Within DFT-r2SCAN, Sr5P8 in C2/m is found to have a computed band gap Eg of 1.4 eV.

Sc5Sb2 in Cmcm, No. 63 was studied in r2SCAN+rVV10, where its computed band gap Eg equals 0.0 eV.